Q: What does DFT-r2SCAN give for cubic S8 Sc6 Zr1 (Fm$\bar{3}$m, no. 225)?
A: The average Bader volume of Sc is 10.5 Å³, the average Bader volume of Zr is 13.6 Å³ and the average Bader volume of S is 25.3 Å³.

Q: What does r²SCAN+rVV10 give for triclinic C$_{10}$H$_8$BiCl$_3$N$_2$ (P$\bar{1}$, no. 2)?
A: The average Bader volume of N is 14.4 Å³, the average Bader volume of H is 6.0 Å³, the average Bader volume of Bi is 20.6 Å³, the average Bader volume of C is 10.6 Å³ and the average Bader volume of Cl is 33.4 Å³.

Q: What does r²SCAN+rVV10 give for C10H14O4 (C2)?
A: The average Bader volume of C is 7.2 Å³, the average Bader volume of H is 6.3 Å³ and the average Bader volume of O is 13.8 Å³.

Q: What does r²SCAN+U give for BaCu2Ge3O9·H2O (Cmcm)?
A: The average Bader volume of Ba is 24.7 Å³, the average Bader volume of Cu is 9.6 Å³, the average Bader volume of Ge is 7.2 Å³, the average Bader volume of O is 14.0 Å³ and the average Bader volume of H is 2.0 Å³.

Q: What does DFT-r2SCAN give for monoclinic Ba1 Ge1 Li2 S2 Se2 (C2, no. 5)?
A: The average Bader volume of Li is 4.2 Å³, the average Bader volume of Ba is 27.0 Å³, the average Bader volume of Ge is 13.7 Å³, the average Bader volume of Se is 38.1 Å³ and the average Bader volume of S is 34.4 Å³.

Q: What does DFT-r2SCAN give for orthorhombic Cd1 Mg1 O4 Pb1 (Imma, no. 74)?
A: The average Bader volume of Pb is 13.8 Å³, the average Bader volume of Mg is 4.8 Å³, the average Bader volume of Cd is 17.5 Å³ and the average Bader volume of O is 14.5 Å³.

Task: estimate the DFT-r2SCAN result for tetragonal Cs2 Eu1 O12 V4 (P4/mmm, no. 123).
Answer: average Bader volume of Cs 32.8 Å³, average Bader volume of Eu 16.9 Å³, average Bader volume of V 7.9 Å³ and average Bader volume of O 17.2 Å³

Task: estimate the r²SCAN+rVV10 result for trigonal Fr1 H3 K2 (P$\bar{3}$m1, no. 164).
Answer: average Bader volume of Fr 43.0 Å³, average Bader volume of K 24.4 Å³ and average Bader volume of H 20.4 Å³

Q: What does DFT-r2SCAN give for tetragonal Al5 Fe4 Ru1 (P4/mmm, no. 123)?
A: The average Bader volume of Fe is 17.3 Å³, the average Bader volume of Ru is 23.5 Å³ and the average Bader volume of Al is 6.8 Å³.

Task: estimate the DFT-r2SCAN result for orthorhombic Co1 Hf1 V1 (Imma, no. 74).
Answer: average Bader volume of Hf 14.4 Å³, average Bader volume of V 12.8 Å³ and average Bader volume of Co 16.5 Å³

Q: What does r²SCAN+rVV10 give for La3GaP (C2/m)?
A: The average Bader volume of La is 30.0 Å³, the average Bader volume of Ga is 32.8 Å³ and the average Bader volume of P is 31.5 Å³.

Task: estimate the DFT-r2SCAN result for hexagonal Ga3 Ti5 V1 (P6$_3$/mcm, no. 193).
Answer: average Bader volume of Ti 12.5 Å³, average Bader volume of V 14.4 Å³ and average Bader volume of Ga 21.8 Å³

Q: What does DFT-r2SCAN give for orthorhombic In3 Sc1 Zr2 (Cmmm, no. 65)?
A: The average Bader volume of Sc is 13.5 Å³, the average Bader volume of Zr is 18.8 Å³ and the average Bader volume of In is 27.1 Å³.

Q: What does DFT-r2SCAN give for orthorhombic Mo1 Ni6 Sc1 (Pmm2, no. 25)?
A: The average Bader volume of Sc is 9.3 Å³, the average Bader volume of Mo is 13.4 Å³ and the average Bader volume of Ni is 12.2 Å³.

Task: estimate the r²SCAN+U+rVV10 result for triclinic Ag2 Cl8 K1 Mo1 (P$\bar{1}$, no. 2).
Answer: average Bader volume of K 22.0 Å³, average Bader volume of Ag 19.0 Å³, average Bader volume of Mo 12.2 Å³ and average Bader volume of Cl 27.8 Å³

Task: estimate the DFT-r2SCAN result for orthorhombic Au1 Cu2 Pt1 (Pmmm, no. 47).
Answer: average Bader volume of Pt 17.3 Å³, average Bader volume of Cu 10.5 Å³ and average Bader volume of Au 17.6 Å³